| Compound | Space group | Theory | Result |
|---|---|---|---|
| Ce5 P6 Pu1 | No. 12 | r2SCAN | mean atomic volume 26 Å³ per atom |
| Ba2 F2 S2 Zn1 | No. 115 | r2SCAN | ⟨V_Bader⟩(Ba) 23.9 Å^3; ⟨V_Bader⟩(Zn) 13.5 Å^3; ⟨V_Bader⟩(S) 30.7 Å^3; ⟨V_Bader⟩(F) 14.4 Å^3 |
| O1 Sc2 Si2 Sr2 | No. 139 | r2SCAN | mean atomic volume 22 Å³ per atom |
| Cu1 Ga4 Ni2 Y1 | No. 166 | r2SCAN | Ga 4s PDOS per atom integrated over occupied states 1.1; occupied Ga 4s band center relative to the Fermi level -7.01 eV; Ga 4p PDOS per atom integrated over occupied states 2.4; occupied Ga 4p band center relative to the Fermi level -3.76 eV |